Nb3SeCl7 (P3m1) / r²SCAN+rVV10 / number of electrons in occupied 4d states per Nb atom 3.9 / number of electrons in occupied 4p states per Se atom 4.2 / occupied Se 4p band center relative to the valence band maximum -2.61 eV / number of electrons in occupied 3p states per Cl atom 5.3 / occupied Cl 3p band center relative to the valence band maximum -4.22 eV
MnFe2Sn3 (Cmmm, no. 65) / r2SCAN meta-GGA / unscreened plasma frequency 4.34 eV / root-mean-square Fermi velocity 4.64 ×10⁵ m/s / resistivity–mean free path product (ρλ) 14.2 ×10⁻¹⁶ Ω m² / ω_p,min 4.01 eV / Drude plasma energy (maximum over directions) 4.79 eV / product of resistivity and electron mean free path along the most favourable axis 13.5 ×10⁻¹⁶ Ω m²
Hf2ZrPd4Sb4 (I-42m, no. 121) / r²SCAN shifted to the HSE06 gap / theoretical absorption threshold measured from the band-gap energy 0.40 eV / direct-transition absorption onset at α = 10 × 10⁴ cm⁻¹ 1.72 eV / 589 nm absorption coefficient due to k-conserving transitions 33 per μm / ideal PCE at 0.5 μm absorber thickness (direct transitions only) 20.2 %
CaRh2Zn4 (P42/mnm, no. 136) / r2SCAN meta-GGA / volume-specific absorption cross-section σ_abs/V of a small sphere in H₂O (400–700 nm) 20 μm²/μm³ / volume-specific absorption cross-section σ_abs/V of a small sphere in H₂O (700–1350 nm) 5.0 μm²/μm³
RhGa2Al (Cmcm) / r2SCAN meta-GGA / NN Ga–Ga separation 2.55 Å / shortest Rh–Al distance 2.56 Å
Y3Cu2In3 (P-62m, no. 189) / r2SCAN meta-GGA / DOS at the Fermi level 0.52 per eV per atom
CaLa2Ag (Immm, no. 71) / r2SCAN meta-GGA / unscreened plasma frequency 3.19 eV / root-mean-square Fermi velocity 3.10 ×10⁵ m/s / resistivity–mean free path product (ρλ) 16.7 ×10⁻¹⁶ Ω m² / ω_p,min 2.66 eV / Drude plasma energy (maximum over directions) 3.96 eV / product of resistivity and electron mean free path along the most favourable axis 12.2 ×10⁻¹⁶ Ω m²
La(SO4)Cl (P21/c, no. 14) / r2SCAN meta-GGA / incompressibility 54 GPa